Compound; Space group; Case; Theory; Remark; Result
BaAl2HfO6; Imm2; -; SCAN; doubtful: it includes the strain energy of another functional's geometry; formation energy -3.27 eV/atom
Sc2Ag5Al; R-3m; -3% uniaxial strain along [11-20]; DFT (PBE); -; "cell length c 23.10 Å; density 7.423 g/cm³; mean nearest-neighbour distance 2.839 Å; shortest Sc nearest-neighbour distance 2.844 Å; maximum first-shell Sc–neighbour separation r_max 3.509 Å; mean transverse normal strain 1.508 %"
4H-SiC; P63mc; +1.5% biaxial strain in the (0001) plane; Tersoff (force field); -; "elastic strain energy 8.355 meV per atom; mean biaxial stress (tension positive) 8.386 GPa"
ZrSi4Ge5; R3m, no. 160; -; DFT (LDA); doubtful; density of states within about 0.2 eV of the Fermi energy 0.140 states/eV per atom
germanium selenide (GeSe); -; 2D form; LAK; doubtful; electron affinity 3.62 eV
MgZn3O4; Cc; -; DFT (PBE); doubtful: it includes the strain energy of another functional's geometry; total energy with respect to the Cm configuration with 42% unlike-atom pairs 0.099 meV per atom
TiSn3Se8; P2/m, no. 10; -; PBE+D3(BJ); -; volume per atom 24.3 Å³ per atom
Sb3GaSe4Te2; -; 2D form; PW91; doubtful; electron affinity 4.69 eV